Sc3Al4Ge2 (space group P-62m, No. 189) / LAK / formation energy per atom -0.50 eV per atom
InSbO3 (space group R3m, No. 160), at 4.5 gigapascals / HSE06 / calculated E_g (direct) 4.866 eV
W2CuRh (space group Pmm2) / PBEsol / electronic DOS in a window of about ±0.2 eV centered on the Fermi energy 0.668 states/eV per atom / Fermi-surface average of v_F 4.141 10⁵ m/s / polycrystalline shear modulus in the Voigt-Reuss-Hill approximation 82.80 GPa / isotropic Young's modulus in the Voigt–Reuss–Hill (VRH) scheme 226.5 GPa / Drude plasma energy ħω_p averaged over directions 5.195 eV / orientationally averaged ρλ figure of merit 9.008 10⁻¹⁶ Ω m²
VCu3 (space group Pm-3m, No. 221) / HISS / calculated energy gap 0.00 eV
ZnIn2S2Se2 (space group P1, No. 1) / PET-OMat-S+D3(BJ) (machine-learned potential) / formation energy per atom -0.64 eV per atom
In3P2As (space group Cm, No. 8) / Hartree-Fock / V/N 27.6 Å3/atom
LuTi2Ga4 (space group I4/mmm), +2.4% uniaxial strain along [001] / HSE06 / electronic DOS in a window of about ±0.2 eV centered on the Fermi energy 0.522 states/eV per atom
Rb4MgP2 (space group R-3m, No. 166) / r²SCAN (remark: without LO-TO splitting) / maximum zone-center phonon frequency (no LO-TO splitting) 473 cm-1
La3AuN3 (space group P4/mmm, No. 123) / r2SCAN+SOC / V/N 18.4 Å3/atom
ScZr4TiSi4 (space group P4/m, No. 83) / MS1 / electronic DOS in a window of about ±0.2 eV centered on the Fermi energy 0.905 states/eV per atom
Li2H4O2BrI (space group Pmm2, No. 25) / LDA / electron effective mass m* 0.36 m₀
TiSi2O6 (space group P-31m, No. 162) / HISS / calculated energy gap 4.72 eV
Li2HgSiS3Te (space group Cm, No. 8) / MACE-MPA-0 (machine-learned potential) / incompressibility 31 GPa
Ru3ZnSiGe (space group I4/mmm, No. 139) / MACE-MPA-0 (machine-learned potential) / formation energy per atom -0.31 eV per atom
Ir2CuGa (space group Fm-3m) / HSE06 / C44 137.1 GPa / ν (Hill average) 0.313 / longitudinal sound speed in the polycrystalline material 4.944 km/s / S-wave velocity of the polycrystalline material 2.578 km/s / elastic-constant Debye temperature T_D 362.3 K
TiNbMo2O6 (space group R3) / HSE06 / net magnetic moment μ 0.30 μB/atom
TaFePtPd (space group I-4m2, No. 119) / MS1 / electronic DOS in a window of about ±0.2 eV centered on the Fermi energy 0.460 states/eV per atom / Fermi-surface average of v_F 4.082 10⁵ m/s / spin polarisation in the vicinity of the Fermi level -32.01 % / highest spin moment of any atom 2.222 Bohr magnetons
TiSiC2 (space group P63mc, No. 186), at 20 gigapascals / GLLB-SC / calculated E_g (direct) 1.895 eV
IrCu (space group I41/amd, No. 141), fixed IrRh cell / HSE03 / electronic DOS in a window of about ±0.2 eV centered on the Fermi energy 0.668 states/eV per atom / Fermi-surface average of v_F 3.363 10⁵ m/s
Ru3Ga (space group I4/mmm) / MACE-MPA-0 (machine-learned potential) / formation energy per atom 0.01 eV per atom
NbTi5C6 (space group P-3m1, No. 164) / GFN1-xTB (tight binding) / C44 161.1 GPa / ν (Hill average) 0.264 / longitudinal sound speed in the polycrystalline material 8.838 km/s / S-wave velocity of the polycrystalline material 5.007 km/s / elastic-constant Debye temperature T_D 787.2 K
BiGaSeO6 (space group P312, No. 149) / HSE06 / calculated E_g (direct) 3.033 eV
InGaAl2Sb4 (space group P3m1) / SCAN+rVV10 (remark: doubtful: the cell isn't fully relaxed) / formation energy per atom -0.14 eV per atom
Ca3Mg (space group Pm-3m) / PBEsol / electronic DOS in a window of about ±0.2 eV centered on the Fermi energy 1.231 states/eV per atom / Fermi-surface average of v_F 3.108 10⁵ m/s